DFT results

amorphous HfO2 with 6.7 OH per nm², then modified (OH replaced by Br: 0.8 per nm²), recoil ejection of HfBr from the surface, kick along the outward normal to the group HfBr as a whole, which has 6 Hf-O bonds to the surface and whose Hf lies 2.37 Å below the highest atom, 1.19 nm² cell at 0 K, one trajectory after a recoil of 15.79 eV, the departing fragment being the kicked atoms with any ligands that hung on them, less any that have broken away
functional: r²SCAN molecular dynamics
remark: may be off, as the trajectory didn't conserve energy well; a learned potential made the glass
maximum force holding the departing fragment back: 7.45 eV/Å
Δz at F_max for the departing fragment: 2.52 Å